First-principles data

Task: estimate the PET-MAD-S 1.6+D3(BJ) (machine-learned potential) result for 2H-WSe2 (space group P6_3/mmc, No. 194) (+3% biaxial strain in the (0001) plane, other dimensions held).
Answer: softest optical mode frequency at q = 0 (negative if unstable) 12.55 cm-1

Q: What does DFT-r2SCAN give for Si3Ge2Sn (space group P3m1, No. 156) (remark: doubtful: it includes the strain energy of another functional's geometry)?
A: The E_f is 0.10 eV per atom.